First-principles data

formula & symmetry & system & theory & remark & result \\
\hline
IrLaGe₃(1 0 0) & #107 & 8.8 Å thick & r2SCAN & - & mean nearest-neighbour distance 2.584 Å; slab thickness between the outermost nuclei 7.023 Å; shortest nearest-neighbor distance 2.383 Å \\
Ni₂PtFe₃(1 0 0) & #12 & 7.7 Å thick & PBEsol & - & mean nearest-neighbour distance 2.425 Å; slab thickness between the outermost nuclei 6.169 Å; shortest nearest-neighbor distance 2.360 Å \\
Pt₆STe₅(0 1 0) & #8 & 11.7 Å thick & PBEsol & - & mean nearest-neighbour distance 2.470 Å; slab thickness between the outermost nuclei 11.11 Å; shortest nearest-neighbor distance 2.288 Å \\
PdPtFe₂(1 1 0) & #47 & 8.7 Å thick & PBEsol & - & mean nearest-neighbour distance 2.596 Å; slab thickness between the outermost nuclei 6.512 Å; shortest nearest-neighbor distance 2.586 Å \\
ordered Ga₀.₅Al₀.₅N(1 1 0) & #123 & 4.1 Å thick & PBEsol & - & mean nearest-neighbour distance 2.033 Å; slab thickness between the outermost nuclei 2.202 Å; shortest nearest-neighbor distance 1.994 Å \\
Co₂CaAs₂(1 0 1) & #139 & 3.7 Å thick & PBE & - & mean nearest-neighbour distance 2.381 Å; slab thickness between the outermost nuclei 3.211 Å; shortest nearest-neighbor distance 2.218 Å \\
ordered GaP₀.₅As₀.₅(1 0 0) & #115 & 13.7 Å thick & PBEsol & - & mean nearest-neighbour distance 2.378 Å; slab thickness between the outermost nuclei 12.39 Å; shortest nearest-neighbor distance 2.324 Å \\
ordered Hf₀.₅Ti₀.₅O₂(0 1 0) & #7 & 15.8 Å thick & PBEsol & doubtful: the cells may differ in a second way, such as a distortion that only some of them made, so their differences needn't come from the stated change & mean nearest-neighbour distance 1.901 Å; shortest nearest-neighbor distance 1.824 Å \\